The (110) face of tetragonal ScGaAl2P4 (P4/mmm, #123) (10.3 Å film) was studied in r²SCAN, where its surface energy γ equals 0.55 J m-2.
rhombohedral Ti3HfCN3 (R3m, #160) was studied in PW91, where its density of states within about 0.4 eV of the Fermi energy equals 0.361 states/eV per atom.
NbV2Si6 (C222) was studied in PET-OMAD-S (machine-learned potential), where its K0 equals 171 GPa.
Within RPBE, the (100) surface of CSi2 (Imm2) (8.0 Å film) is found to have a theoretical band gap Eg of 0.15 eV.
Within GGA-PBE, monoclinic ordered ZnSn0.25Ge0.75O3 (Cm, #8) is found to have an average distance between Ge and its 4 nearest neighbours of 1.772 Å and an average distance between Sn and its 4 nearest neighbours of 1.954 Å.
The (110) surface of B2 MnPd (Pm-3m) (8.7 Å film) was studied in GGA-PBEsol (remark: not the ground state), where its theoretical band gap Eg equals 0.00 eV. When bulk MnPd (P4/mmm) is measured, the band gap is 0 eV (metallic, no gap).
Within LDA, the point defect Si_{P} in trigonal Ga3NPAs (P3m1, #156) (1 in 4) is found to have a ΔE_sub of 1.57 eV.
Within optB88-vdW, the (100) face of orthorhombic ordered NbAs0.5P0.5 (Pmm2, #25) (11.8 Å film) is found to have a work function of 4.83 eV.
orthorhombic ordered W0.5Mo0.5Si2 (Cmmm, #65) was studied in SevenNet-l3i5 (machine-learned potential) (remark: without LO-TO splitting), where its top zone-centre optical mode equals 477 1/cm.
The point defect Pb_{Mg} in orthorhombic Mg2InSn (Cmmm, #65) (25% Pb) was studied in GGA-PBE (remark: doubtful: the k-mesh, or the interpolation on it, may be too coarse), where its density of states within about 0.4 eV of the Fermi energy equals 0.440 states/eV per atom.
orthorhombic Cs4MnCoS4 (I222, #23) was studied in GGA-PBE, where its E_form equals -0.86 eV/atom.
Within PBEsol0, monoclinic BiSbBr6 (C2, #5) is found to have a theoretical band gap Eg of 3.65 eV.
A neutral Te-on-Ta antisite in TaMoS2Te2 (P-6m2) (24-atom cell) was studied in GGA-PBE (remark: doubtful), where its density of states within about 0.4 eV of the Fermi energy equals 0.377 states/eV per atom.
Within LDA, the point defect Hf_{i}^{×} in orthorhombic ordered Hf0.5Ti0.5O2 (Pmc21, #26) (24-atom cell) is found to have a total spin magnetic moment of the cell of 0.001 μ_B and a highest spin magnetic moment among all atomic sites of 0.117 μ_B.
The point defect v_{O}^{×} in orthorhombic ZrO2 (Ccce, #68) (under +2% of biaxial strain in the (110) plane, 24-atom cell, Zr-rich) was studied in r²SCAN (remark: doubtful: it includes the strain energy of another functional's geometry), where its E_form equals 0.73 eV.
The (100) face of monoclinic YTaO4 (P21, #4) (5.2 Å film) was studied in HSE06@PBE, where its theoretical band gap Eg equals 4.68 eV. Measurements on YTaO4 (phase not stated) find an optical gap of 5.1 eV (undoped, absorption and luminescence spectra).
The (11-20) face of hexagonal ZrMoN2 (P-6m2, #187) (7.5 Å film) was studied in MACE-MPA-0 (machine-learned potential), where its surface energy γ equals 1.28 J m-2.
Within GGA-PBEsol, Ga substituting for Si (next to 4 Mo, 5 Si and 1 W) in WMo2Si6 (C222) (1 in 24) is found to have a ΔE_sub of 0.23 eV.
Within GGA-PBE, the point defect Co_{Cu} in orthorhombic NiCuZn2 (Pmmm, #47) (under -2.4% of biaxial strain in the (010) plane ({001} on the underlying tetragonal axes), 12.5% Co) (remark: doubtful: the average over energy may be far from the value at the Fermi level itself, and can even change the other way) is found to have a density of states within about 0.4 eV of the Fermi energy of 0.416 states/eV per atom.
Within r²SCAN, the point defect O_{i}^{×} in trigonal TaNbCN (P3m1, #156) (36-atom cell, from the pure elements) is found to have an E_form of -0.11 eV.
Within GGA-PBE, the (100) face of rutile-type WO2 (10.0 Å film) is found to have an average nearest-neighbour interatomic distance of 1.945 Å, a film thickness (nucleus to nucleus) of 10.12 Å and a minimum atomic pair distance r_min of 1.886 Å.
Within r2SCAN+rVV10, SrZrO2 (R3m) is found to have an electron band mass of 1.01 m0.
Within PET-MAD-S 1.6 (machine-learned potential), Br substituting for Se in PdSe2 (Pa-3) (1 in 16) (remark: doubtful: it includes the strain energy of another functional's geometry) is found to have a ΔE_sub of 0.32 eV.
Within LDA, the (100) surface of Li3GaAl2O6 (C2/m) (4.3 Å film) is found to have an IP of 4.88 eV.